Calculated properties

compound & space group & method & remark & E$_f$ [eV per atom] \\
\hline
InTiTe2 & P4/mmm & SCAN & doubtful: it includes the strain energy of another functional's geometry & -0.40 \\